Formula & Space group & System & Functional & Remark & Result \\
\hline
4H-SiC & P63mc & S on C's site next to Ti on Si's site, 4H polytype, charge +2, on the C site with 4 Si at 1.89 Å and the Si site with 4 C at 1.88 to 1.89 Å, atom: Ti with 4 C at 1.97 to 2.25 Å, 1 S at 2.46 Å and 3 Si at 2.62 Å, part of the defect & PBEsol ΔSCF on r2SCAN geometries & such values missed their lab check, which had only other elements & Ti 2p BE shift referenced to the titanium-on-silicon defect with charge 0 0.62 eV \\
rutile titania & P4$_{2}$/mnm, #136 & $\mathrm{Ir_{Ti}}$, charge -1, atom: Ti with 6 O at 1.90 to 2.00 Å, 2.9 Å from the defect & PBEsol ΔSCF on r2SCAN geometries & such values missed their lab check, which had only other elements; less sure, as charge may have moved towards the hole & Ti 2p core-level binding energy shift from the defect-free crystal -0.46 eV \\
bixbyite indium sesquioxide & - & $\mathrm{C_{O}}$-$\mathrm{Ti_{In}}$ pair, charge +1, on the In site with 6 O at 2.13 to 2.23 Å, atom: Ti with 1 C at 1.94 Å and 5 O at 2.00 to 2.10 Å, part of the defect & r2SCAN ΔSCF & such values missed their lab check, which had only other elements; less sure, as charge may have moved towards the hole & Ti 2p BE shift referenced to the titanium-on-indium defect with charge +1 -1.66 eV; final-state screening term in ΔE$_{B}$(Ti 2p) relative to Ti_In(q = +1) -0.19 eV \\
HfSiO$_{4}$ (hafnium orthosilicate) & I4$_{1}$/amd, #141 & $\mathrm{Ti_{Hf}}$-$\mathrm{Va_{Hf}}$ pair, charge -2, atom: Ti with 7 O at 1.83 to 2.16 Å, part of the defect & r2SCAN ΔSCF & such values missed their lab check, which had only other elements & Ti 2p BE shift referenced to the titanium-on-hafnium defect with charge 0 -0.85 eV; initial-state Ti 2p binding-energy shift with respect to the Ti_Hf defect with charge 0 -1.07 eV; final-state screening term in ΔE$_{B}$(Ti 2p) relative to Ti_Hf(q = 0) 0.22 eV \\
TiN(111)/o-Hf$_{0.5}$Zr$_{0.5}$O$_{2}$/TiN(111) heterostructure with extra O at an areal density of 5.6 nm⁻² & - & Ti atom (bonded to 3 N at 1.98 to 2.11 Å, 2 O at 2.15 to 2.17 Å and 1 Cl at 2.35 Å; bonded to the added Cl; in the electrode's outer plane that the polarization points towards) at Cl on O's site (1.5 Å into the orthorhombic Hf0.5Zr0.5O2 from the electrode's outer plane that the polarization points towards) in a stack & PBEsol ΔSCF on r2SCAN geometries & atoms' shifts narrowly missed their lab check; one small model of the interface; the oxide has a head-to-head domain wall & ΔBE (Ti 2p, same atom, with defect minus without) -0.33 eV; Ti 2p core-level shift in the initial-state approximation, with respect to the same atom in the absence of the defect -0.40 eV; final-state contribution to the Ti 2p core-level shift relative to the same atom without the defect 0.07 eV \\
monoclinic HfO2(001) between Ti3AlC(001) electrodes & - & Ti atom (bonded to 1 C at 2.13 Å, 4 Al at 2.68 to 3.00 Å and 1 Hf at 3.19 Å; 2.9 Å from the defect's centre; in the electrode's outer plane) at F on O's site (2.7 Å into the monoclinic HfO2(001) from the electrode's outer plane) in a stack & LAK ΔSCF on r2SCAN geometries & atoms' shifts narrowly missed their lab check; one small model of the interface; atoms move off their sites; the stack's own moments are left out & ΔBE (Ti 2p, same atom, with defect minus without) -0.29 eV \\